Simulation summary

[r2SCAN with HSE06 band edges] zinc-blende boron nitride, Al interstitial, under the most favourable growth conditions for the dopant, Δμ_Al = -0.63 eV relative to the elemental phase (remark: a lower state may be missing; the guest may have taken a host atom's site; not checked against measurements): formation energy with Fermi level at valence band top (charge +1) = 9.59 eV, formation energy with Fermi level at valence band top (charge 0) = 13.19 eV, formation energy with Fermi level in mid gap = 12.49 eV
[hybrid DFT (HSE06)] cristobalite-like germanium diselenide (space group #122), B interstitial, using elemental reference phases for the atomic chemical potentials (remark: a lower state may be missing; the guest may have taken a host atom's site; not checked against measurements): formation energy with Fermi level at valence band top (charge +2) = 0.30 eV, formation energy with Fermi level at valence band top (charge +1) = 0.78 eV
[r2SCAN with HSE06 band edges] Al7BN8 (space group Cm), Zr on B's site, an ordered alloy, in the growth that favours it most, with chemical potentials relative to the elements of -1.84 eV for Zr and -0.68 eV for B (remark: the host itself is unstable; the chemical potentials are unsure; not converged with the cell's size; not checked against measurements): formation energy with Fermi level at valence band top (charge +1) = -3.79 eV, formation energy with Fermi level at valence band top (charge 0) = 0.46 eV, formation energy with Fermi level at valence band top (charge -1) = 5.49 eV, formation energy with Fermi level in mid gap = -1.24 eV
[r2SCAN+rVV10 with HSE06 band edges] GeAsSe (space group #52), Ni interstitial, under the most favourable growth conditions for the dopant, Δμ_Ni = -0.64 eV relative to the elemental phase (remark: a lower state may be missing; the defect may not keep this charge in a larger cell; not checked against measurements): formation energy with Fermi level at valence band top (charge +3) = 0.73 eV
[r2SCAN with HSE06 band edges] zirconia (space group #137), N substituting for O, best-case growth conditions for incorporation, μ_N = -1.03 eV and μ_O = -4.07 eV with the elemental standard states as zero (remark: not checked against measurements): formation energy with Fermi level at valence band top (charge +4) = -6.16 eV, formation energy with Fermi level at valence band top (charge +2) = -2.54 eV, formation energy with Fermi level at valence band top (charge +1) = -0.28 eV, formation energy with Fermi level at valence band top (charge 0) = 2.73 eV, formation energy with Fermi level at valence band top (charge -1) = 4.36 eV, formation energy with Fermi level in mid gap = 1.51 eV
[r2SCAN+rVV10 with HSE06 band edges] α-SnO (space group P4/nmm), interstitial N, in the growth that favours it most, with chemical potentials relative to the elements of -1.03 eV for N (remark: an unsure finite-size correction; a lower state may be missing; not checked against measurements): formation energy with Fermi level at valence band top (charge -1) = 2.95 eV, formation energy with Fermi level in mid gap = 2.82 eV
[r2SCAN with HSE06 band edges] cuprous oxide (space group #224), Al substituting for Cu, best-case growth conditions for incorporation, μ_Al = -6.01 eV and μ_Cu = 0 eV with the elemental standard states as zero (remark: not checked against measurements): formation energy with Fermi level at valence band top (charge +2) = 3.57 eV, formation energy with Fermi level at valence band top (charge +1) = 4.06 eV, formation energy with Fermi level at valence band top (charge 0) = 5.27 eV, formation energy with Fermi level in mid gap = 5.08 eV
[r2SCAN with HSE06 band edges] orthorhombic tantalum(V) nitride, Y substituting for Ta, at the 4c site, 6-fold coordinated by nitrogen (mean distance 2.08 Å), yttrium and tantalum chemical potentials of -3.49 and -1.68 eV with the elements taken as zero (remark: a lower state may be missing; not checked against measurements): formation energy with Fermi level at valence band top (charge -2) = 5.14 eV